Calculated properties

With r2SCAN, we obtain for a neutral W vacancy in Nb2WSi6 [C222] (36-atom cell) a density of states within about 0.4 eV of the Fermi level of 0.301 states/eV per atom.
With PBEsol, we obtain for Ag7Sn3 [C2/m] a density of states within about 0.4 eV of the Fermi level of 0.309 states/eV per atom, a shear modulus (Hill average) of 18.30 GPa, a Young's modulus (Hill average) of 51.54 GPa, a Poisson's ratio (Hill average) of 0.408, a longitudinal speed of sound in a polycrystal of 3.458 km/s and a transverse speed of sound in a polycrystal of 1.363 km/s.
With WC, we obtain for arsenic incorporated on the germanium sublattice (As_{Ge}) in YCoRuGe₂ [I4̄m2] (doped with 25% arsenic) a density of states within about 0.4 eV of the Fermi level of 0.490 states/eV per atom.
With TPSS, we obtain for vanadium incorporated on the molybdenum sublattice in NbMoCr₄ [F4̄3m] (1 in every 4 substituted) a density of states within about 0.4 eV of the Fermi level of 1.260 states/eV per atom.
Calculations on Rh (rhodium metal) with HISS yield a density of states within about 0.4 eV of the Fermi level of 0.827 states/eV per atom.
With LDA, we obtain for PtAgF₆ [P3̄1c] a density of states within about 0.4 eV of the Fermi level of 0.776 states/eV per atom.
With PBEsol, we obtain for Fe₂MoMn [Immm] a density of states within about 0.4 eV of the Fermi level of 0.852 states/eV per atom, a spin polarisation near the Fermi level of 40.10 %, a shear modulus (Hill average) of 94.94 GPa, a Young's modulus (Hill average) of 253.2 GPa, a largest spin moment on one atom of 2.596 μB and a Poisson's ratio (Hill average) of 0.333.
With r2SCAN, we obtain for aluminum incorporated on the vanadium sublattice (Al_{V}) in AlB2-type vanadium diboride (1 in every 8 substituted) a density of states within about 0.4 eV of the Fermi level of 0.366 states/eV per atom.
With PBEsol, we obtain for Ba4SbS2 [P21/m] a density of states within about 0.4 eV of the Fermi level of 0.571 states/eV per atom.
With optB88-vdW, we obtain for TiIrZn₂ [F4̄3m] a density of states within about 0.4 eV of the Fermi level of 0.656 states/eV per atom.
With rVV10, we obtain for chlorine incorporated on the tellurium sublattice (Cl_{Te}) (site 4 of 4) in HfSnS₂Te₂ [P3m1] (1 in every 12 substituted) a density of states within about 0.4 eV of the Fermi level of 0.367 states/eV per atom.
With HSE06, we obtain for a neutral vacancy on the indium sublattice (V_{In}) (5-fold site) in In₅AlAs₃Sb₃ [Amm2] (24 atoms/cell) a density of states within about 0.4 eV of the Fermi level of 0.301 states/eV per atom.
With r2SCAN, we obtain for cadmium incorporated on the molybdenum sublattice (Cd_{Mo}) in MoP (molybdenum phosphide) [P3m1] (1 in every 18 substituted) a density of states within about 0.4 eV of the Fermi level of 0.367 states/eV per atom.
Calculations on Ti₆C₅O [C2/m] with HSE06 yield a density of states within about 0.4 eV of the Fermi level of 0.212 states/eV per atom.
Calculations on a neutral vacancy on the copper sublattice (V_{Cu}) in SrCuSi₃ [I4mm] (25 atoms/cell) with r²SCAN+D3(BJ)-ATM yield a density of states within about 0.4 eV of the Fermi level of 0.252 states/eV per atom.
Calculations on P substituting for C (site 1 of 2) in ZrTi5C6 [C2/m] (1 in 18) with WC yield a density of states within about 0.4 eV of the Fermi level of 0.189 states/eV per atom.
Calculations on a neutral Nb-on-Pt antisite in NbCo2Pt [P4/mmm] (32-atom cell) with PBEsol yield a density of states within about 0.4 eV of the Fermi level of 0.771 states/eV per atom, a spin polarisation near the Fermi level of -8.60 %, a net spin moment of the cell of 3.551 μB and a largest spin moment on one atom of 0.314 μB.
With r²SCAN+SOC, we obtain for TiPd₂ [I4/mmm] a density of states within about 0.4 eV of the Fermi level of 0.591 states/eV per atom.
Calculations on Zr₂Pd₂Ag₂InAl [P4̄m2] with PBEsol yield a density of states within about 0.4 eV of the Fermi level of 0.421 states/eV per atom.
With r2SCAN, we obtain for lanthanum incorporated on the titanium sublattice (La_{Ti}) in CsCl-type TiRu (doped with 6.25% lanthanum) a density of states within about 0.4 eV of the Fermi level of 0.341 states/eV per atom.
Calculations on sulfur incorporated on the nitrogen sublattice (S_{N}) in Ti₄C₃N [Pm3̄m] (1 in every 4 substituted) with r2SCAN yield a density of states within about 0.4 eV of the Fermi level of 0.250 states/eV per atom.
Calculations on TaAg₂ [P6/mmm] with HSE06 yield a density of states within about 0.4 eV of the Fermi level of 0.232 states/eV per atom.
Calculations on W₇Mo₅ [Cmmm] with HSE06 yield a density of states within about 0.4 eV of the Fermi level of 0.403 states/eV per atom.
With PBEsol, we obtain for neutral hafnium on the manganese site (Hf_{Mn}) in MgMnHfSe₄ [Imma] (28 atoms/cell) a density of states within about 0.4 eV of the Fermi level of 0.313 states/eV per atom, a spin polarisation near the Fermi level of -9.46 %, a net spin moment of the cell of 4.87 μB and a largest spin moment on one atom of 4.238 μB.